AgCu4Sn [No. 216], neutral silver on the copper site, 24-atom cell, from the pure elements by PET-MAD-S 1.6 (machine-learned potential) => formation energy E_f 0.48 eV
β-UCdO4, neutral oxygen vacancy defect (3-fold site), 24-atom cell by PBEsol (remark: doubtful) => largest atomic spin magnetic moment 0.625 μ_B
Cs2HOCl [No. 11] by HSE06 => lattice constant a 7.077 Å, unit cell dimension b 4.738 Å, lattice constant c 9.202 Å, density 3.588 g/cm³, avg. NN distance rNN 2.236 Å, conventional unit cell angle β 107.3 degrees
Cs2PbF6 [No. 164], neutral lead self-interstitial, 27-atom cell, from the pure elements by r2SCAN => formation energy E_f -1.07 eV
Co3GaAl3 [No. 166] by AM05 => net magnetization 0.10 μB/atom
Ta2Nb5(0001) surface [No. 166], 6.6 Å film by r2SCAN+SOC => γ_surf 2.92 J/m²
CsCrTe2 [No. 166] by PBEsol => bulk modulus B0 36 GPa
LaHCl2 [No. 63] by optPBE-vdW => calculated Eg 4.07 eV